The (10-11) facet of Ag3 Pt2 [No. 166] (4.8-Å-thick slab) was studied in HSE12s, where its electronic density of states near the Fermi level (within about 0.2 eV) equals 0.343 states/eV per atom. The point defect V_Pb^{×} (site 2 of 3) in Mg1 Pb3 S3 Se1 [No. 160] (32-site supercell) was studied in HSE06, where its theoretical largest spacing between adjacent energy levels near the Fermi level equals 0.822 eV and its theoretical highest occupied to lowest unoccupied eigenvalue gap equals 0.000 eV. V substituting for Sn in Ag2HgSnSe4 [Pmn21] (1 in 4) was studied in WC, where its total spin moment ms of the cell equals 0.926 μB and its largest local spin magnetic moment μ_spin equals 1.145 μB. Ca1 Cu2 Si1 [No. 194] was studied in r2SCAN, where its volume equals 17.7 Å³ per atom. Within r2SCAN, YPd6Sb [P4/mmm] is found to have an electronic density of states near the Fermi level (within about 0.4 eV) of 0.433 states/eV per atom. Within r2SCAN+rVV10, B substituting for C in Zr2AuC [P63/mmc] (1 in 8) is found to have a substitutional energy of 0.96 eV. Within LDA, the point defect Si_Ni^{×} in Mg2 Ni3 Si1 [No. 166] (vs. pure elements, 24 atoms/cell) is found to have a defect formation energy of 0.63 eV. Within PBEsol, the point defect Nb_U in Fe2 P2 U1 [No. 139] (1 in every 5 substituted) is found to have a lattice parameter a of 3.725 angstrom, a lattice constant c of 9.201 angstrom, a mean dopant–neighbour distance over the 16 closest atoms of 2.900 angstrom and a relative variation of the volume per atom of -1.793 %.